DFT results

monoclinic ZrO₂, Nb at the Zr position paired with an O interstitial, charge 0, spin 1/2, about C1 symmetry, nucleus: Nb with 7 O at 1.92 to 2.39 Å, part of the defect, 3.72 Å from the atom with the most spin by r2SCAN on HSE06 geometries (remark: transition-metal guests' couplings missed their lab check; this charge is never the stable one; in a test radical the isotropic part was over 25% off the all-electron value) → isotropic hyperfine parameter a(⁹³Nb) 0.09 MHz, axial part (A∥ − A_iso)/2 of the niobium-93 hyperfine tensor 0.35 MHz
m-HfO₂, N at the O position paired with Nb at the Hf position, charge +1, spin 1/2, on the O site with 3 Hf at a mean 2.08 Å, about C1 symmetry, nucleus: Nb with 6 O at 1.92 to 2.20 Å and 1 N at 2.01 Å, part of the defect, 2.01 Å from the atom with the most spin by r2SCAN on HSE06 geometries (remark: transition-metal guests' couplings missed their lab check; this charge is never the stable one; in a test radical the isotropic part was over 25% off the all-electron value) → isotropic hyperfine parameter a(⁹³Nb) -51.6 MHz, axial part (A∥ − A_iso)/2 of the niobium-93 hyperfine tensor -2.73 MHz